DFT results

DFT (PBEsol) predicts that Sn2Si7C (R3m) has a density of states within about 0.2 eV of the Fermi level of 0.121 states/eV per atom, a shear modulus (Hill average) of 46.86 GPa, a Young's modulus (Hill average) of 119.0 GPa, an elastic constant C11 of 148.7 GPa, an elastic constant C12 of 51.50 GPa and an elastic constant C13 of 47.77 GPa.

DFT (PBEsol) gives tetragonal V5S4 (I4/m, No. 87) a density of states within about 0.2 eV of the Fermi level of 0.601 states/eV per atom.

MS-PBEl gives tetragonal Ta2Si3C4Ge (I-4m2, No. 119) a density of states within about 0.2 eV of the Fermi level of 0.527 states/eV per atom.

SCAN+rVV10 gives tetragonal NiFe5 (P4/mmm, No. 123) (-1.5% uniaxial deformation along [001]) (remark: not the ground state) a density of states within about 0.2 eV of the Fermi level of 0.725 states/eV per atom, a spin polarisation near the Fermi level of -62.66 % and a largest spin moment on one atom of 2.808 μB.

vdW-DF-cx predicts that trigonal Ge3S2Se2Te2 (P3m1, No. 156) has a density of states within about 0.2 eV of the Fermi level of 0.524 states/eV per atom.

r2SCAN meta-GGA gives tetragonal Cu4PtRh (P4/mmm, No. 123) a density of states within about 0.2 eV of the Fermi level of 0.724 states/eV per atom, a Drude plasma energy (mean over directions) of 5.772 eV, a Drude plasma energy (in the basal plane) of 6.368 eV, a Drude plasma energy (along c) of 4.344 eV, a resistivity times mean free path, ρλ (mean over directions) of 8.172 10⁻¹⁶ Ω m² and a resistivity times mean free path, ρλ (in the basal plane) of 6.644 10⁻¹⁶ Ω m².

DFT-LDA gives LiO8 (F222) a density of states within about 0.2 eV of the Fermi level of 0.238 states/eV per atom.

HSE06 hybrid DFT predicts that orthorhombic MoP (Pnma, No. 62) has a density of states within about 0.2 eV of the Fermi level of 0.301 states/eV per atom.